DFT results

MACE-MPA-0 (machine-learned potential) predicts that Cd substituting for Ga (9-fold site) in SrAu6Ga4 (P-6m2) (1 in 12) has a substitutional energy of 0.27 eV.

rev-vdW-DF2 gives Au substituting for Hg (site 1 of 3) in BeHg5Te6 (Cm) (1/15 substitution) (remark: doubtful: it includes the strain energy of another functional's geometry) a substitutional energy of 0.53 eV.

AM05 predicts that Ca substituting for Cu in Cu2CdGeTe4 (I-42m) (1 in 8) (remark: doubtful: it includes the strain energy of another functional's geometry) has a substitutional energy of -1.47 eV.

GGA-PBEsol predicts that Nb substituting for Sc in YScRhNi (F-43m) (1 in 8) has a substitutional energy of 1.43 eV.

SevenNet-l3i5 (machine-learned potential) predicts that Sn substituting for Bi in AsAu2BiCs4 (Amm2) (1/4 substitution) has a substitutional energy of 0.61 eV.

GGA-PBEsol predicts that As substituting for N in pyrite-type N2Pd (Pa-3) (1/32 substitution) (remark: doubtful) has a substitutional energy of 0.97 eV.

r²SCAN predicts that Hg substituting for Ga (9-fold site) in YPd6Ga4 (P-6m2) (1 in 12) has a substitutional energy of 1.96 eV.

HSE predicts that O substituting for N (site 3 of 3) in ordered In0.8Al0.2N (I-4m2) (1/25 substitution) (remark: doubtful: it includes the strain energy of another functional's geometry) has a substitutional energy of -2.28 eV.

MS0 predicts that Cs substituting for K in rhombohedral perovskite KNbO3 (1/9 substitution) (remark: doubtful: it includes the strain energy of another functional's geometry) has a substitutional energy of 1.40 eV.

r²SCAN gives Ga substituting for Mn in AgMnSe2 (R3m) (1/7 substitution) (remark: not the ground state) a substitutional energy of 0.64 eV.

GGA-PBEsol predicts that Na substituting for Nb (site 2 of 2) in monoclinic NbTe2 (C2/m) (1 in 9) has a substitutional energy of 1.72 eV.

SevenNet-0+D3(BJ) (machine-learned potential) gives Sb substituting for P in Rb2K2HgP2 (R-3m) (1 in 8) a substitutional energy of -0.11 eV.

GGA-PBEsol gives N substituting for C in CTa (I4/mmm) (-1.6% biaxial strain in the (001) plane, 1/16 doping) (remark: doubtful) a substitutional energy of -1.18 eV.

HSE predicts that S substituting for C (site 3 of 3) in C5Ti8 (R-3m) (1/10 substitution) has a substitutional energy of 0.35 eV.

r²SCAN gives Pb substituting for Sb in AuN2SbTi4 (P-6m2) (1/4 substitution) a substitutional energy of 0.41 eV.

BEEF-vdW predicts that Si substituting for Ge (site 2 of 2) in CdZnGe2As4 (I-4) (1 in 8) has a substitutional energy of -0.04 eV.